Calculated properties

Crystal	System	Theory	Remark	Result
non-crystalline Si3N4 with 4.3 surface NH2 and 4.3 surface NH per square nanometer	reaction [C5H7O2]* + Hf(MeCp)2Me(OMe) → Me* + [C5H7O2]Hf(MeCp)2(OMe) (Hf(MeCp)2Me(OMe) = methoxo(methyl)bis(methylcyclopentadienyl)hafnium) at a full inhibitor layer of acetylacetone (enol) (bound by Hacac + NH2* → C5H7O2* + NH3; 3.4 per nm²), less one molecule per cell,, 1.16 nm² of surface per supercell	r2SCAN+rVV10	an unconfirmed saddle; one patch of a glass that a learned potential made; the slab has a lower form	atoms-in-molecules (AIM) charge of the reacting Si atom at the transition state 3.06 e; atoms-in-molecules (AIM) charge of the reacting O atom at the transition state -1.39 e; atoms-in-molecules (AIM) charge of the reacting Hf atom at the transition state 2.37 e; atoms-in-molecules (AIM) charge of the reacting C atom at the transition state -0.46 e
crystalline SiO2 in the α-cristobalite form, (101) face, with 4.9 F atoms/nm²	etch step (*O)SiF3 + H(g) → *O• + SiHF3(g) (H• breaking the last Si-O back bond, from the Si side; once the site has reacted with 2 HF), periodic surface cell, 1.63 nm² in area	r2SCAN+rVV10	-	atomic charge of the reacting Si atom at the transition state from Bader analysis 3.28 e; atomic charge of the reacting O atom at the transition state from Bader analysis -1.22 e; atomic charge of the reacting H atom at the transition state from Bader analysis -0.59 e